{"compound": "dissociation of adsorbed CHNC(CH3)NC into adsorbed CNC(CH3)NC and H on Ru(0001)", "method": "RPBE//rev-vdW-DF2", "remark": "not checked against measurements", "energy of reaction with all species adsorbed separately [eV]": -0.37}
{"compound": "HCOOH* → HCO* + OH* on Rh(111) precovered with 6.0 Cl atoms/nm²", "system": "periodic surface cell of 1.01 square nanometres", "method": "RPBE//rev-vdW-DF2", "remark": "not checked against measurements", "energy of reaction with all species adsorbed separately [eV]": 0.81}
{"compound": "bare TiN(100)", "system": "reaction iPrOH → OiPr* + H* (by O-H scission, with the H going to the surface's N; iPrOH = isopropanol), 1.16 nm² cell", "method": "rev-vdW-DF2//r2SCAN+rVV10", "remark": "not checked against measurements; its electronic state is in doubt", "reaction energy to the adsorbed products, relative to the separated reactants [eV]": -0.68}
{"compound": "Si(100)-(2×1), with one H on each dimer atom", "system": "etch step (*Si)2(*SiH)GeH + F2(g) → (*Si)(*SiH)GeHF + *SiF (F2 breaking the Ge-Si back bond; Ge in place of the reacting Si atom), 1.18 nm² cell", "method": "rev-vdW-DF2//r2SCAN+rVV10", "remark": "not checked against measurements", "reaction energy ΔE_r from the isolated reactants to the product [eV]": -5.79}
{"compound": "reaction Mo(N(CH3)2)2* → Mo(N(CH3)2)* + N(CH3)2* on Si-terminated tetragonal MoSi2(112)", "method": "rev-vdW-DF2", "remark": "this method puts whole depositions too far uphill", "energy of reaction with all species adsorbed separately [eV]": 0.28}
{"compound": "reaction cyclo[CH2CHCHCHCHCH]* → C6H6* + H* on Al-terminated γ-TiAl(110)", "method": "optB88-vdW//rev-vdW-DF2", "remark": "not checked against measurements", "energy of reaction with all species adsorbed separately [eV]": -0.89}
{"compound": "reaction Ta(N(CH3)2)2(NH2)* → Ta(N(CH3)2)2* + NH2* on N-terminated ε-TaN(10-11)", "method": "RPBE//rev-vdW-DF2", "remark": "this method puts whole depositions too far uphill", "energy of reaction with all species adsorbed separately [eV]": -0.50}
{"compound": "breakup of surface-bound SiHF into surface-bound SiH and F fragments on (021)-oriented, Si-terminated C49 TiSi2 (crystal axes chosen so that a < c < b)", "method": "optB88-vdW//rev-vdW-DF2", "remark": "not checked against measurements", "energy of reaction with all species adsorbed separately [eV]": -0.19}
{"compound": "cyclo[CCHCH(O)CHCHCH]_ad + O_ad → cyclo[CCCH(O)CHCHCH]_ad + OH_ad on the (110) surface of Mo", "method": "r2SCAN+rVV10//rev-vdW-DF2", "remark": "not checked against measurements", "energy of reaction with all species adsorbed separately [eV]": 0.99}
{"compound": "Hf(NH3)* → Hf* + NH3* on the Hf/N-terminated HfN(100) surface", "method": "RPBE//rev-vdW-DF2", "remark": "this method puts whole depositions too far uphill; the program warned about an electronic state", "energy of reaction with all species adsorbed separately [eV]": 0.24}
{"compound": "dissociation of adsorbed BHCl into adsorbed BH and Cl on Co(0001)", "method": "rev-vdW-DF2", "remark": "not checked against measurements", "energy of reaction with all species adsorbed separately [eV]": -0.28}
{"compound": "dissociation of adsorbed CH3C into adsorbed CH2C and H on Ir(211)", "method": "RPBE//rev-vdW-DF2", "remark": "not checked against measurements", "energy of reaction with all species adsorbed separately [eV]": -0.04}
{"compound": "Cu (111), bare", "system": "reaction Si(nBu)(OH)3 → C4H11O3Si* + H* (by C-H scission; Si(nBu)(OH)3 = butyltrihydroxysilane), 0.88 nm² periodic slab model", "method": "optB88-vdW//r2SCAN+rVV10", "remark": "not checked against measurements", "annealed-surface reaction energy, separated reactants to adsorbed products [eV]": 0.07}
{"compound": "CCHCHCCHC(ads) → CCHCHC(ads) + CHC(ads) on Ni(111)", "method": "optB88-vdW//rev-vdW-DF2", "remark": "not checked against measurements", "energy of reaction with all species adsorbed separately [eV]": 0.30}
{"compound": "a-Ta2O5 with an OH site density of 4.7 sites/nm²", "system": "reaction O-H* + MoO2Cl2 → O-MoO2Cl* + HCl at a full inhibitor layer of butanethiol (bound by BuSH + OH* → C4H9S* + H2O; 3.1 per nm²), less one molecule per cell,, 1.27 nm² periodic slab model", "method": "optB88-vdW//r2SCAN+rVV10", "remark": "not checked against measurements; one patch of a glass that a learned potential made; the slab has a lower form", "reaction energy to the adsorbed products, relative to the separated reactants [eV]": -0.73}
{"compound": "reaction Al(MeCp)* → Al* + (MeCp)* on Al/Sc-terminated Al3Sc(111)", "method": "r2SCAN+rVV10//rev-vdW-DF2", "remark": "this method puts whole depositions too far uphill", "energy of reaction with all species adsorbed separately [eV]": -0.35}